| formula | system | theory | remark | result |
|---|---|---|---|---|
| breaking of the Ti-O bond in a cluster model of TiO$_2$, Ti(OH)$_3$-OTi(OH)$_3$, on reaction with NH$_3$ in the aqueous phase | with 3 extra explicit water molecules and 1 M etchant, route where the new group first attaches to the metal | ωB97M-V/SMD//B3LYP-D4 | this method missed its lab check; B3LYP-D4 and ωB97M-V disagree, so the saddle may be misplaced; the metal has fewer neighbors than in many solids, so may react far more easily than its film; the metal may hold too few waters; ωB97M-V's barriers on metals are below measured ones; forms with a further bridge, which can be much lower, were left out | maximum Gibbs energy rise from the reactants or any minimum to a later transition state at 25 °C 40.7 kJ mol⁻¹; log10 of the Eyring rate constant per bond (s⁻¹) at 25 °C and 1 M etchant 5.7 |
| wet-etch step in which H$_3$PO$_4$ and H$_3$O⁺ in water jointly break the Si-O bond of the SiO$_2$ cluster model Si(OSiH$_3$)(OH)$_2$-OSiH$_3$ | explicit solvation by 3 extra waters, 1 molar etchant in preassociated form, associative channel, distinct from the lowest channel identified | PBE0-D3(BJ)/SMD//B3LYP-D4 | this method missed its lab check | maximum Gibbs energy rise from the reactants or any minimum to a later transition state at 25 °C 78.4 kJ mol⁻¹ |
| aqueous cleavage of the Si-C bond of Si(OH)-CH2 at a corner of the cage Si4(CH2)6, whose other corners bear H (a cluster model of SiC) by water | 3 further explicit H2O molecules, in water alone, dissociative path | LC-ωPBE-D3(BJ)/SMD//B3LYP-D4 | this method missed its lab check | maximum Gibbs energy rise from the reactants or any minimum to a later transition state at 25 °C 205.9 kJ mol⁻¹; log10 of the Eyring rate constant per bond (s⁻¹) in pure water at 25 °C -23.3 |
| aqueous cleavage of the Si-O bond of SiF3-OAl(OH)3⁻ (a cluster model of a silicate of Al) by water (helped by H3PO4) | 1 M etchant, 3 more waters treated explicitly, associative channel | LC-ωPBE-D3(BJ)/SMD//B3LYP-D4 | this method missed its lab check; the vibrations don't confirm a saddle; the metal has fewer neighbors than in many solids, so may react far more easily than its film; the metal may hold too few waters; forms with a further bridge, which can be much lower, were left out | maximum Gibbs energy rise from the reactants or any minimum to a later transition state at 25 °C 40.2 kJ mol⁻¹; log10 of the Eyring rate constant per bond (s⁻¹) at 25 °C and 1 M etchant 5.7 |
| Ge-Si bond oxidation in an aqueous medium with ClO⁻ as the oxidant (SiGe represented by a Ge(OH)$_3$-SiH$_3$ cluster) | multistep oxidation in 1 M etchant with 3 extra explicit solvent waters | LC-ωPBE-D3(BJ)/SMD//B3LYP-D4 | this method missed its lab check; only the oxidant's O transfer was searched, and its Cl transfer may be much faster; ωB97M-V's barriers for Ge and SiGe are far above those from measured etch rates | maximum Gibbs energy rise from the reactants or any minimum to a later transition state at 25 °C 41.7 kJ mol⁻¹; log10 of the Eyring rate constant per bond (s⁻¹) at 25 °C and 1 M etchant 5.5 |
| the aqueous cleavage of the Si-N bond of Si(NHSiH3)2(NH2)-NH2 (a cluster model of silicon nitride) by F⁻ with NH4⁺ | 3 further explicit waters, etchant at 1 mol/L, its parts already together, an alternative to the lowest path found, associative path | LC-ωPBE-D3(BJ)/SMD//B3LYP-D4 | this method missed its lab check; ωB97M-V's Si-N barriers are far below those from measured etch rates | maximum Gibbs energy rise from the reactants or any minimum to a later transition state at 25 °C 43.9 kJ mol⁻¹ |
| the aqueous cleavage of the Ge-Si bond of GeH(SiH3)2-SiH3 (a cluster model of SiGe) by acid hydrolysis with H3O⁺ | 3 further explicit waters, etchant at 1 mol/L, an alternative to the lowest path found, dissociative path | PBE0-D3(BJ)/SMD//B3LYP-D4 | this method missed its lab check; rough, as a constrained structure stands in for a saddle; ωB97M-V's barriers for Ge and SiGe are far above those from measured etch rates | maximum Gibbs energy rise from the reactants or any minimum to a later transition state at 25 °C 203.8 kJ mol⁻¹ |
| the aqueous cleavage of the B-O bond of BF2-OSi(OH)3 (a cluster model of borosilicate glass) by HF with HCl | 3 further explicit waters, etchant at 1 mol/L, its parts already together, associative path | ωB97M-V/C-PCM//B3LYP-D4 | this method missed its lab check; rough, as its top isn't a saddle | maximum Gibbs energy rise from the reactants or any minimum to a later transition state at 25 °C 54.5 kJ mol⁻¹; log10 k (Eyring, per bond, k in s⁻¹, 25 °C, 1 M preassociated etchant) 3.2 |
| wet-chemical scission of the zirconium silicate model compound Zr(OH)$_3$–OSi(OH)$_3$ at its Zr–O linkage by HF combined with H$_3$O⁺ in aqueous medium | with 3 extra waters treated explicitly, 1 mol L⁻¹ preassembled etchant, metal first coordinates the incoming group | ωB97M-V/SMD//B3LYP-D4 | this method missed its lab check; the metal has fewer neighbors than in many solids, so may react far more easily than its film; the metal may hold too few waters; ωB97M-V's barriers on metals are below measured ones; forms with a further bridge, which can be much lower, were left out | maximum Gibbs energy rise from the reactants or any minimum to a later transition state at 25 °C 56.2 kJ mol⁻¹; log10 k (Eyring, per bond, k in s⁻¹, 25 °C, 1 M preassociated etchant) 3.0 |
| aqueous-phase scission of the aluminum–nitrogen bond in Al(NH$_2$)$_2$(NH$_3$)-NHAl(NH$_2$)$_2$(NH$_3$) (a molecular model for AlN) by the F⁻ ion | alternative path (not the lowest found) with the incoming ligand adding to the metal first, 3 extra explicit waters, 1 M etchant | LC-ωPBE-D3(BJ)/SMD//B3LYP-D4 | this method missed its lab check; the metal has fewer neighbors than in many solids, so may react far more easily than its film; the metal may hold too few waters; ωB97M-V's barriers on metals are below measured ones; forms with a further bridge, which can be much lower, were left out | maximum Gibbs energy rise from the reactants or any minimum to a later transition state at 25 °C 65.1 kJ mol⁻¹ |
| aqueous cleavage of the Ge-Ge bond of GeH2-Ge on an edge of a ten-atom cage cut from germanium and capped with H, as on a (100) face (a cluster model of germanium) by water | direct mechanism in pure water, no adduct, 3 extra explicit H2O, alternative to the lowest-energy path found | r²SCAN-D4/SMD//B3LYP-D4 | this method missed its lab check; rough, as a constrained structure stands in for a saddle; ωB97M-V's barriers for Ge and SiGe are far above those from measured etch rates | maximum Gibbs energy rise from the reactants or any minimum to a later transition state at 25 °C 163.7 kJ mol⁻¹ |
| aqueous reaction of water with the InN model cluster In(NH$_2$)$_2$(NH$_3$)-NHIn(NH$_2$)$_2$(NH$_3$) that breaks the In–N bond | hydrolysis in pure water, 3 additional explicit water molecules | LC-ωPBE-D3(BJ)/SMD//B3LYP-D4 | this method missed its lab check; the metal has fewer neighbors than in many solids, so may react far more easily than its film; the metal may hold too few waters; ωB97M-V's barriers on metals are below measured ones; forms with a further bridge, which can be much lower, were left out | maximum Gibbs energy rise from the reactants or any minimum to a later transition state at 25 °C 43.6 kJ mol⁻¹; log10 of the Eyring rate constant per bond (s⁻¹) in pure water at 25 °C 5.2 |